Calculated properties

Q: What does PBEsol give for the solute In on the (111) surface of Cu (Fm-3m) (unreconstructed, with the B step (close-packed, with a triangular microfacet), on the vicinal (332) surface with terraces 11.7 Å wide, one In per 7.6 Å of step, with In attached to the step as an adatom) (remark: converged only to about 0.04 eV)?
A: The work function change relative to the clean surface is -0.06 eV.

Task: estimate the PBEsol result for the copper impurity atom on the (110) facet of Mo (Im-3m) (Cu incorporated in the step-edge row by replacing one Mo, Cu–Cu spacing 8.1 Å along the step, steps running along [1-11] between 11.5 Å terraces on non-reconstructed vicinal (5 4 -1)) (remark: converged only to about 0.04 eV).
Answer: work function change relative to the clean surface -0.02 eV

Task: estimate the PBEsol result for adsorbed atomic H on the (111) surface of Pt (Fm-3m) (unreconstructed, with the B step (close-packed, with a triangular microfacet), on the vicinal (332) surface with terraces 12.8 Å wide, one H per 8.3 Å of step, with H in the terrace's middle, in an hcp hollow, bonded to 3 Pt of the terrace) (remark: converged only to about 0.04 eV).
Answer: work function change relative to the clean surface -0.02 eV

Q: What does PBEsol give for the silver impurity atom on the (111) facet of Ni (Fm-3m) (fcc-site adsorption of Ag on the 12.0 Å wide terraces of unreconstructed (557), A steps ({100} microfacets), 1 adatom per 7.3 Å of step) (remark: converged only to about 0.04 eV)?
A: The work function change relative to the clean surface is -0.49 eV.

Task: estimate the PBEsol result for atomic chlorine adsorbed on the (111) surface of Ag (Fm-3m) (step-bound Cl* with 2 Ag of the edge row in its first shell, 1 Cl* per 8.6 Å of close-packed B step (triangular microfacet), unreconstructed vicinal (332), 13.2 Å terraces) (remark: converged only to about 0.04 eV).
Answer: work function change relative to the clean surface 0.51 eV

Q: What does PBEsol give for the indium impurity atom on the (0001) facet of Ru (P6<sub>3</sub>/mmc) (unreconstructed stepped (01-19) surface, terraces averaging 10.5 Å in width between alternating A- and B-type steps, substitutional In on an edge Ru site of the A-type step (close-packed, square microfacet), 1 In per 8.1 Å of step length) (remark: converged only to about 0.04 eV)?
A: The work function change relative to the clean surface is -0.01 eV.